First-principles data

| Crystal | Case | Method | Calculated HOMO-LUMO gap [eV] |
|---|---|---|---|
| sulphotsumoite (Bi3Te2S) | neutral S self-interstitial, 36-site supercell | r2SCAN+D4 | 0.120 |